Si, Sb_Si | HSE06 | magnetic moment (q = +1) 0 μB
wurtzite AlN (P63mc), O on N's site next to interstitial N | HSE06 (remark: the host may rearrange around O_N–N_i(+1)) | magnetic moment (q = +1) 1 μB
monoclinic HfO₂ (P2₁/c), (V_O–Ba_Hf) defect complex | HSE06 (remark: the host may rearrange around Ba_Hf–v_O(+2); a lower state of Ba_Hf–v_O(+2) may be missing) | magnetic moment (q = +2) 0 μB
beta-Si₃N₄ (P6₃/m), (V_N–C_Si) defect complex | HSE06 (remark: C_Si–v_N(-3) can rearrange into a lower defect; C_Si–v_N can rearrange into a lower defect) | magnetic moment (q = -3) 0 μB
corundum (Al₂O₃), (La_Al–Ca_Al) defect complex | HSE06 (remark: the host may rearrange around Ca_Al–La_Al(+1); another spin is within 0.1 eV) | magnetic moment (q = +1) 2 μB
cubic C (Fd3̄m), Sn_C | HSE06 | magnetic moment (q = 0) 0 μB
monoclinic ordered Hf₀.₅Zr₀.₅O₂ (Pc), (Ta_Hf–Si_Hf) defect complex, ordered arrangement of the alloy atoms | HSE06 (remark: some electrons of Si_Hf–Ta_Hf(-4) may be the host's own; Si_Hf–Ta_Hf(-4) may not be converged) | magnetic moment (q = -4) 1 μB
Ga1 N1, (Hᵢ–Hᵢ) defect complex | HSE06 | magnetic moment (q = +2) 0 μB | magnetic moment (q = 0) 0 μB